DFT results

r2SCAN+rVV10 gives aminated monoclinic HfO2(001), with 3.8 bridging NH2 and 3.8 bridging OH per nm², after adsorbing 7.6 HCl per nm² (1.05 nm² cell) (remark: a rebuilt layer, which a real surface needn't reach; from a provisional projection; the starting surface has a lower form) a mean ICOHP of the intact back bonds to Hf before the modification (surface N bonded to 1 H of the added atoms) of -4.45 eV and a mean ICOHP of the intact back bonds to Hf after the modification (surface N bonded to 1 H of the added atoms) of -3.26 eV.